Q: What does DFT-r2SCAN give for Ruddlesden-Popper Sr₃Fe₂O₆ (remark: not the ground state)?
A: The calculated band gap is 0.00 eV.

Q: What does DFT-r2SCAN give for Ag₂B (Fm-3m)?
A: The calculated band gap is 0.00 eV.